{"compound": "Sn4Ag4Sr3", "space_group": "No. 71", "method": "DFT (r2SCAN)", "energy of formation [eV/atom]": -0.46}